Simulation summary

## V3Se4 (#12)
r²SCAN results
net spin moment: 0.00 μ_B/atom

## Cr13Mn3 (#38)
r²SCAN results
net spin moment: 0.05 μ_B/atom

## Y2FeCu (#38)
r²SCAN results
net spin moment: 0.00 μ_B/atom

## CrRu3 (Imm2)
r²SCAN results
net spin moment: 0.00 μ_B/atom

## Magnéli phase V5O9 (P-1)
r2SCAN+U results
net spin moment: 0.50 μ_B/atom

## KNp2S4 (#10)
r2SCAN+rVV10 results
net spin moment: 1.00 μ_B/atom

## vacancy-ordered double perovskite Cs2NbCl6
r2SCAN+rVV10 results
net spin moment: 0.11 μ_B/atom

## Ca3NpPu2N6 (#12)
r²SCAN results
net spin moment: 0.92 μ_B/atom

## TiNiAg (I4mm)
r²SCAN results
net spin moment: 0.00 μ_B/atom

## CoGeTeO6 (#163)
r2SCAN+U results
net spin moment: 0.00 μ_B/atom

## CsCo(SO4)2 (P-1)
r2SCAN+U results
net spin moment: 0.00 μ_B/atom

## VOF2 (P1)
r2SCAN+U results
net spin moment: 0.08 μ_B/atom

## CsLiNbCl6 (#163)
r2SCAN+rVV10 results
net spin moment: 0.11 μ_B/atom

## Cs3SrCr2Br9 (#164)
r2SCAN+U+rVV10 results
net spin moment: 0.53 μ_B/atom

## MnHCO3 (#14)
r2SCAN+U+rVV10 results
net spin moment: 0.00 μ_B/atom

## La4GeSbN (Cmcm)
r2SCAN+rVV10 results
net spin moment: 0.16 μ_B/atom